r²SCAN+D3(BJ) gives Ge2H6O2Se (space group Cmcm) (remark: doubtful) a hole effective mass (harmonic mean over directions) of 1.242 m_0. r²SCAN+D3(BJ) predicts that LaOBr (space group P4/nmm) (on the lattice of YOBr) has a hole effective mass (harmonic mean over directions) of 0.783 m_0. LAK gives Ca3Sc2O6 (space group I4/mmm) (on the lattice of Ca3Al2O6) a hole effective mass (harmonic mean over directions) of 1.115 m_0. r²SCAN predicts that tantalum pentoxide (space group C2/m) (-1.5% biaxial strain in the (010) plane) has a hole effective mass (harmonic mean over directions) of 1.263 m_0, a strain energy of 4.064 meV/atom and an average of the two in-plane principal stresses (tension taken as positive) of -2.212 GPa. r²SCAN+rVV10 gives GeS3Sn (space group P2_1/c) a hole effective mass (harmonic mean over directions) of 0.709 m_0. PBEsol gives orthorhombic magnesium silicon nitride (space group Pna2_1) a hole effective mass (harmonic mean over directions) of 1.404 m_0. PBEsol predicts that Ba2FeCuO4 (space group C2/m) (at 4.5 GPa) (remark: doubtful) has a hole effective mass (harmonic mean over directions) of 1.638 m_0. r²SCAN predicts that Cs2NaScCl6 double perovskite (space group Fm-3m) (+1% biaxial strain in the (001) plane) (remark: doubtful) has a hole effective mass (harmonic mean over directions) of 1.812 m_0. r²SCAN predicts that ZnWO4 (space group P2/c) (remark: doubtful) has a hole effective mass (harmonic mean over directions) of 1.611 m_0. r²SCAN+D3(BJ) gives C2H9N4O4P (space group Cc) (at 3 GPa) (remark: doubtful) a hole effective mass (harmonic mean over directions) of 4.163 m_0. TASK predicts that C10H8BrN3O2 (space group P21/m) (remark: doubtful) has a hole effective mass (harmonic mean over directions) of 5.710 m_0. rVV10 predicts that C6N6Se3 (space group P21/m) has a hole effective mass (harmonic mean over directions) of 0.683 m_0. r²SCAN gives HgPbSe3Sn (space group P2_1/m) a hole effective mass (harmonic mean over directions) of 0.409 m_0. PBEsol predicts that Hf4LaO14Y3 (space group R-3m) (remark: doubtful) has a hole effective mass (harmonic mean over directions) of 0.828 m_0. PBEsol gives ordered Ge1.5Si1.5N4 (space group R3) (remark: doubtful) a hole effective mass (harmonic mean over directions) of 1.431 m_0. vdW-DF3-opt1 predicts that B5PAs3Sb (space group R3m) has a hole effective mass (harmonic mean over directions) of 0.293 m_0.